crystal; symmetry; case; functional; total magnetic moment per atom [μB per atom]
tetragonal UNi2Ge2; I4/mmm, No. 139; biaxially strained by +2% in the (100) plane; DFT (LDA); 0.00